First-principles data

At the GLLB-SC level, argutite (GeO2) (under uniaxial strain of -0.8% in the [100] direction) shows a CBM effective mass of 0.26 mₑ. According to LDA, TaVO5 (Pmn21) (on the lattice of TaNbO5) has a CBM effective mass of 4.39 mₑ. At the LDA level, SnGe3Se3Te (Pm, #6) ([100], [010] shear strain component = +3.6%) (remark: doubtful: the gap is so narrow that the bands may be inverted) shows a CBM effective mass of 0.26 mₑ. According to r2SCAN, Mg3ScGaO6 (R3m, #160) has a CBM effective mass of 0.51 mₑ. At the revPBE level, PbSrZr2O6 (I-42m, #121) (remark: doubtful) shows a CBM effective mass of 0.51 mₑ. According to PBE+D3(BJ), Mg7PbSe6Te2 (Amm2, #38) (under uniaxial strain of +2.4% in the [001] direction) has a CBM effective mass of 0.61 mₑ. At the PBEsol level, Hf2GeSiO8 (C2) shows a CBM effective mass of 0.70 mₑ. According to PBE+U, cubic perovskite PbTiO3 (remark: doubtful) has a CBM effective mass of 0.81 mₑ. At the PBE level, anatase-type SnO2 (I41/amd, #141) (biaxial ε∥ = -4.5%, (100) plane) shows a CBM effective mass of 0.26 mₑ. Measurements on unstrained SnO2 (P42/mnm) find an electron mass of 0.3 m_e (density-of-states). At the PBE level, WSO6 (I4/mmm, #139) (P = 7.5 GPa) shows a CBM effective mass of 0.45 mₑ. According to mBJ, Li8HfO6 (R-3, #148) (lattice parameters set to Li8CeO6 values) (remark: doubtful) has a CBM effective mass of 2.31 mₑ. According to PBE, TaPV2O10 (P4, #75) (remark: doubtful) has a CBM effective mass of 4.01 mₑ. At the PBEsol level, 6H-SiC (under uniaxial strain of +3% in the [0001] direction) (remark: doubtful: the k-points may have missed a band edge, or a crossing of bands) shows a CBM effective mass of 0.68 mₑ. In the lab, unstrained SiC (6H, P63mc) shows an electron mass of 0.61 m_e. At the WC level, NaAg4Br5 (C2/m, #12) (biaxial ε∥ = +0.8%, (001) plane) shows a CBM effective mass of 0.21 mₑ. At the PBEsol level, Li2PbNb2O7 (I4/mmm, #139) shows a CBM effective mass of 0.43 mₑ. At the rev-vdW-DF2 level, Sc2Ge2O5 (P-3m1) shows a CBM effective mass of 0.63 mₑ.